Simulation summary

We ran rev-vdW-DF2 on r2SCAN+rVV10 geometries on the reaction As-Se + NH3 → As-NH2 + H-Se of one molecule with one As-Se bond in glassy As2Se3 (scission of a representative 2.5 Å bond, with 3 Se around the attacked arsenic and 2 As subtending 88° at the leaving selenium) (remark: the same calculation in r2SCAN+rVV10 missed its lab check on reaction energies; a learned potential made the glass; the attacked bond doesn't fully break) and found that its reaction energy relative to the gas-phase molecule and the pristine glass (negative = exothermic) is 0.99 eV.
When hexagonal SiC (4H, P6₃mc) containing 7.6×10²⁰ Tl atoms/cm³ in place of 1.56% of the C atoms (neutral dopant in a periodic supercell, hexagonal site with 4 Si neighbors, undoped r2SCAN lattice parameters, 3m site symmetry, without SOC) is calculated with HSE06 on r2SCAN geometries (remark: not checked against measurements; another form is close in energy, and other methods may prefer it), the calculated mean energy of the second-lowest majority-spin Tl p level in the gap (above the valence band edge) is 1.64 eV, the calculated bottom of the second-lowest majority-spin Tl p level in the gap (above the valence band edge) is 1.59 eV, the calculated top of the second-lowest majority-spin Tl p level in the gap (above the valence band edge) is 1.72 eV, the filling of the second-lowest majority-spin Tl p level in the gap is 100 % and the share on Tl of the second-lowest majority-spin Tl p level in the gap is 30 %.
We ran optB88-vdW on rev-vdW-DF2 geometries on an ordered monolayer of C6H6O (R-OH → RO* + ½ H2, R = phenyl) on bare Cu(100) (5.26 molecules per nm², 2 per cell) (remark: not checked against measurements) and found that its reaction energy per molecule relative to the uncoated surface and gas-phase molecules (negative = favorable) is -0.90 eV.
When vanadium (V, which isn't a vacancy) on Y's site in cubic Y2O3 (Ia-3) (on the Y site with 6 O neighbours at a mean 2.28 Å, net spin 2 μB at charge 0 and 3 μB at charge -1) is calculated with HSE06 (remark: such values missed their lab check), the lattice relaxation energy in charge state 0, starting from the relaxed structure of charge state -1 is 1.30 eV, the dimensionless Huang–Rhys coupling constant S for the defect relaxing in charge state 0 from its charge -1 geometry is 23, the effective vibrational quantum ħΩ at charge 0 along the generalized coordinate Q between charge states 0 and -1 is 54 meV, the lattice relaxation energy in charge state -1, starting from the relaxed structure of charge state 0 is 1.26 eV, the dimensionless Huang–Rhys coupling constant S for the defect relaxing in charge state -1 from its charge 0 geometry is 24 and the effective vibrational quantum ħΩ at charge -1 along the generalized coordinate Q between charge states 0 and -1 is 48 meV.
We ran optB86b-vdW on r2SCAN geometries on a Ti-on-Si substitution (TiSi) in hexagonal NbSi2 (P6_222) (chemical-potential range limited by precipitation of the pure elements or by vacancies forming spontaneously, without other compounds as competing phases) (remark: not checked against measurements) and found that its dissolution energy of Ti from bulk Ti (Nb-rich) is 0.15 eV and its dissolution energy of Ti from bulk Ti (Si-rich) is 0.95 eV.
We ran PBEsol on indium atoms randomly occupying iridium lattice sites in cubic Ir (Fm-3m) (concentration of 2.9 per 100 host sites) and found that its typical In–In nearest-neighbor distance is 4.53 Å, its typical separation of In from its nearest Ir neighbour is 2.73 Å and its typical Ir–Ir nearest-neighbor distance is 2.69 Å.
We ran ωB97M-V/SMD//B3LYP-D4 on aqueous-phase scission of the silicon–oxygen bond in Si(OH)3-OSiH3 (a molecular model for SiO2) by the OH⁻ ion (plus 6 explicit H2O, etchant conc. 1 M, proceeding associatively) (remark: this method missed its lab check) and found that its electronic energy of the reactant complex relative to the isolated reactants is -89.9 kJ/mol, its E_elec rel. to isolated reactants (TS1, Si-O formation/H transfer) is -39.7 kJ/mol, its electronic energy of INT (adduct) relative to infinitely separated reactants is -82.9 kJ/mol, its electronic energy ΔE of the second TS (rupture of the Si–O bond) measured from the separated reactants is -52.0 kJ/mol and its electronic energy of the exit-channel complex relative to the separated-reactant asymptote is -92.9 kJ/mol.
We ran r2SCAN on Co at an interstitial site (Co_i) in orthorhombic PbZrO3 and found that its Bader charge on Co for defect charge state q = -3 is -0.33 e.
We ran r2SCAN+rVV10 on Al-doped antipolar orthorhombic Pbca Hf0.5Zr0.5O2 with 6.25% Al on the cation sites and 1.56% charge-compensating O vacancies on the O sites (on a (001) polar-phase template at +1% epitaxial strain, in its own energetically favored orientation, one Hf15Zr15Al2O63 quasirandom configuration) (remark: not checked against measurements) and found that its energy referenced to the polar Pca21 film is -0.8 meV per formula unit.
We ran r2SCAN on a Ga DB (N_3 back-bonds) with added H near the SiO2/GaN(1-100) interface (z = 0.7 Å into GaN, with z = 0 at interface 2) (remark: one site in one model; a lower structure may be missing; not checked against measurements) and found that its energy to release H into an interstitial site 5.7 Å into GaN, Fermi level mid-gap in GaN is 1.04 eV and its binding energy (positive if bound) relative to interstitial H 5.7 Å into the GaN, Fermi level at the CBM of GaN is 2.89 eV.
We ran harmonic transition-state theory on RPBE//rev-vdW-DF2 on the reaction Ti(CH3)2Cp2* → Ti(CH3)Cp2* + CH3* on Si-terminated C54-TiSi2(111) precovered with 3.9 N(CH3)2 per nm² (surface cell area 1.82 nm²) (remark: the search may have missed a lower arrangement of the layer; may be too fast, as any rise to the separated fragments isn't counted; the reactant is unbound in this method, so this means little) and found that its log10(k_f/s⁻¹) at 200 °C is -3.4, its log10(k_f/s⁻¹) at 300 °C is -0.7 and its log10(k_f/s⁻¹) at 400 °C is 1.1.
We ran RPBE//rev-vdW-DF2 on adsorbed Si2Cl6 on the mixed Ni/Si-terminated (111) surface of NiSi with an ethylcyclopentadienyl (EtCp) precoverage of 1.9 per nm² (surface cell area 1.54 nm²) (remark: the same calculation in rev-vdW-DF2 missed its lab check on clean surfaces; the clean surface's cell may differ in width) and found that its ΔΔE_ads vs. clean surface (positive = weaker binding) is -0.03 eV.
When a Cd-on-Zr substitution (CdZr) in monoclinic ZrO2 (P2_1/c) (spin state with total moment 1 μB for defect charge +1 and 0 μB for defect charge 0) is calculated with r2SCAN (remark: the same atoms are lower as another defect; such energies were too low in their lab check), the vertical emission energy for radiative capture of an electron by the defect in charge state +1 is 3.08 eV.
When a Zn atom (bonded to 4 O; 3.92 Å from the defect) at an O vacancy holding one H (charge -1; as H on metal; the missing O was bonded to 4 Zn; nearest metals Zn at 1.7 Å, Zn at 2.0 Å, Zn at 2.3 Å, Zn at 2.7 Å and Zn at 3.3 Å) in a-GaZnO (Ga:Zn = 1:2) is calculated with LAK on r2SCAN geometries (remark: such values missed their lab check; a learned potential made the glass; it may ionize in a larger cell; metals trap two of the electrons, and in HSE06 such forms are almost never as stable as charge +1; includes a lasting rearrangement of the glass), the nuclear quadrupole coupling constant C_Q of ⁶⁷Zn is -16.8 MHz.
We ran HSE06 on Ru_i migration in tetragonal HfSiO4 (I4_1/amd) (path: the lowest for long-range travel along one line, charge +1) (remark: a change of spin could lower the barrier; the supercell may bias an open shell's anisotropy; not checked against measurements) and found that its slope of migration energy vs. tensile biaxial strain in the (001) plane is -94 meV/% and its slope of the hopping barrier versus tensile strain for uniaxial loading along [100] is -45 meV/%.
When a single Nb atom on free-standing graphene with a divacancy co-doped by N and O alternating over its 4 rim sites (at the site with the largest binding energy) is calculated with r2SCAN+rVV10, the shortest Nb–C interatomic distance is 2.09 Å.
We ran r2SCAN on an In atom (bonded to 5 O; 3.72 Å from the defect) at an O vacancy holding one H (charge +1; as H on metal; the missing O was bonded to 3 In and 1 Ga; nearest metals Ga at 1.7 Å, In at 2.4 Å, In at 2.4 Å, In at 2.8 Å and Zn at 3.5 Å) in amorphous In-Ga-Zn oxide (In:Ga:Zn = 5:1:6) (remark: such values missed their lab check, which had only other elements; a learned potential made the glass) and found that its indium-115 quadrupolar coupling C_Q is -158 MHz and its η (EFG) is 0.70.
When F on N's site next to Sc on Ga's site in wurtzite GaN (P63mc) (in its lowest form at each charge) is calculated with DD-r2SCAN (remark: not checked against measurements), the P_min (q = 0), lowest principal value of the elastic dipole tensor P_ij (P > 0 for expansion) is 9.6 eV, the P_2 (q = 0), elastic dipole tensor eigenvalue with P_1 ≤ P_2 ≤ P_3 (positive for expansion) is 11.4 eV and the largest principal value of the elastic dipole tensor in charge state 0 (positive for lattice expansion) is 16.2 eV.
We ran r2SCAN on Ag at an interstitial site (Ag_i) in cubic Zn4SeS3 (P-43m) (alloy with ordered site occupancies) and found that its Ag–S nearest-neighbour bond length for charge -1 is 2.50 Å.
We ran r2SCAN ΔSCF on an In atom (with a share of the trapped electrons; neighbours O at 2.10, 2.15, 2.21 and 2.58 Å; H at 2.30 Å; nearest metal In at 2.87 Å; 1.75 Å from the defect) at an O vacancy holding one H (charge -1; as H on metal; the missing O was bonded to 3 In; nearest metals In at 1.8 Å, In at 2.1 Å, In at 2.7 Å, In at 3.5 Å and In at 3.6 Å) in amorphous In-Zn oxide (In:Zn = 2:1) (remark: not checked against measurements; a learned potential made the glass; it may ionize in a larger cell; metals trap two of the electrons, and in HSE06 such forms are almost never as stable as charge +1; without the cell's charged background, about 0.2 eV higher per unit of positive charge) and found that its core-electron binding energy shift ΔCEBE of In 3d from the In mean in the defect-free film is -0.55 eV.
We ran HSE06 ΔSCF on r2SCAN+rVV10 geometries on an O atom (bonded to O and 2 Hf of the surface) of adsorbed atomic O on F/a-HfO2 at 6.7 F atoms nm⁻² (0.84 nm⁻² coverage) (remark: its lab check passed, but had no case like this; one small patch, and a learned potential made the glass; the surface is metastable, as it has a lower form; a bond of the surface opens; less sure, as electrons probably drifted into a level that the hole pulls down) and found that its O 1s binding energy (referenced to the vacuum level of the adsorbate-free surface, calibrated to one measured line) is 537.80 eV and its binding energy offset of the oxygen 1s photoemission peak from the substrate's own peak is 2.17 eV.
We ran LAK ΔSCF on r2SCAN geometries on an O atom (neighbours In at 2.12 Å (which has 5 O), In at 2.17 Å (5 O), In at 2.22 Å (6 O)) in amorphous In-Zn oxide (In:Zn = 5:1) (defect-free, quenched sample 6) (remark: not checked against measurements; a learned potential made the glass) and found that its core-electron binding energy shift ΔCEBE of O 1s from the O mean in the defect-free film is 0.19 eV.
We ran optB88-vdW on rev-vdW-DF2 geometries on an ordered monolayer of the thiol C11H25NS (R-SH → RS* + ½ H2, R = 11-aminoundecyl) on bare W(110) surface (3.54 molecules/nm², 1 per cell) (remark: not checked against measurements; noisy by about 0.05 eV) and found that its work function of the surface without the monolayer is 5.06 eV.
We ran ωB97M-V//ωB97X-D3(BJ) (ωB97X-V for some structures) on the gas-phase protolysis RuOF4 + HCOOH → RuO(HCOO)F3 + HF and found that its Eckart tunneling correction factor for the highest transition state at 100 °C is 1, its Eckart tunneling correction factor for the highest transition state at 200 °C is 1, its Eckart tunneling correction factor for the highest transition state at 300 °C is 1 and its Eckart tunneling correction factor for the highest transition state at 400 °C is 1.
When the Ag_6 cluster on α-cristobalite SiO2(101) (2.4 OSiMe3/nm², 2.4 OH/nm²) (putative global minimum, unreacted with the surface) is calculated with r2SCAN+rVV10 (remark: this method missed its lab check; an atom lies within the surface; may include a change of the surface itself; includes the cost of raising sunken adatoms to the surface), the average adatom–adatom binding energy per atom of the cluster, isolated-adatom reference (positive = attractive) is 1.37 eV.
When gaseous SiH2(NMe2)2 (name: bis(dimethylamino)silane) is calculated with G0W0@ωB97X-D3(BJ)//ωB97X-D3(BJ), the binding energy of occupied level 7 counted down from the HOMO, degenerate levels counted once is 15.2 eV, the binding energy of occupied level 8 counted down from the HOMO, degenerate levels counted once is 15.7 eV, the binding energy of occupied level 9 counted down from the HOMO, degenerate levels counted once is 16.1 eV and the binding energy of occupied level 10 counted down from the HOMO, degenerate levels counted once is 17.6 eV.
When a Zn atom (in C2H5Zn; bonded to C, and to N of the surface) of the adsorbed product of the step ZnEt2 → ZnEt* + Et* on bare AlN (10-10) substrate (1.08 nm⁻² coverage) is calculated with r2SCAN ΔSCF on r2SCAN+rVV10 geometries (remark: its lab check passed, but had no case like this; its calibration, in a metal, may not carry over; the product may have lower forms), the Zn 2p3/2 binding energy (referenced to the vacuum level of the adsorbate-free surface, calibrated to one measured line) is 1027.54 eV.
When Al diffusing by the vacancy mechanism in orthorhombic IrSi (Pnma) (Si-substitutional, in a pair with V_Si, axes chosen so that c > a > b, rich limits at Δμ_i = 0 or zero vacancy formation energy, whichever is reached first, without other compounds) is calculated with RPBE on r2SCAN geometries (remark: the same calculation in r2SCAN missed its lab check; diffusion in real samples may be far faster), the Q with thermal equilibrium vacancies (Ir-rich limit) is 2.86 eV and the Q with thermal equilibrium vacancies (Si-rich limit) is 4.19 eV.
When one O atom on free-standing graphene with a divacancy whose 4 rim atoms each carry one H is calculated with rev-vdW-DF2 on r2SCAN+rVV10 geometries (remark: r2SCAN+rVV10 missed the one such barrier measured; only between two bound sites, not for getting free; a lower state that displaces an atom of the sheet isn't counted; partly strain, at r2SCAN+rVV10's lattice constant), the E_pen from the most stable site is 0.92 eV.
When a Sc–C defect pair (ScHf–CO) in HfZrO4 (Pc) (polar orthorhombic phase, Hf and Zr in alternate (001) planes, charge -1, on the O site with 2 Hf at 2.04 to 2.13 Å and 1 Zr at 2.17 Å, atom: Sc with 6 O at 2.07 to 2.27 Å and 1 C at 2.20 Å, part of the defect) is calculated with r2SCAN ΔSCF (remark: such values missed their lab check, which had only other elements), the Sc 2p binding energy minus that of scandium substituting for hafnium in charge state -1 is -1.06 eV, the Sc 2p BE shift due to initial-state effects, relative to the Sc-on-Hf defect at q = -1 is -0.71 eV and the core-hole screening contribution to the Sc 2p binding-energy shift with respect to substitutional Sc_Hf with charge -1 is -0.35 eV.
When the reaction Mo(CH2CHCH2)Cp(CO)2* → Mo(CH2CCH2)Cp(CO)2* + H* on Mo(321) precovered with 1.8 CH2CHCH2 per nm² (surface cell area 1.67 nm²) is calculated with harmonic transition-state theory on optB88-vdW//rev-vdW-DF2 (remark: the same calculation in rev-vdW-DF2 missed its lab check on clean surfaces' barriers; the layer rearranges into a higher form than its reference, and a lower one may exist; the search may have missed a lower arrangement of the layer; may be too fast, as any rise to the separated fragments isn't counted), the log10(reaction probability per collision from the gas) at 300 °C, site blocking by the layer ignored is 0.0.
When the reaction Rh(Cp)* → Rh(cyclo[CCHCHCHCH])* + H* on Al/Rh-terminated RhAl(110) precovered with 2.0 Al(CH3) per nm² (1.01 nm² cell) is calculated with harmonic transition-state theory on optB88-vdW//rev-vdW-DF2 (remark: the same calculation in rev-vdW-DF2 missed its lab check on clean surfaces' barriers), the log10(k_f/s⁻¹) at 200 °C is 1.1, the log10(k_f/s⁻¹) at 300 °C is 3.1 and the log10(k_f/s⁻¹) at 400 °C is 4.6.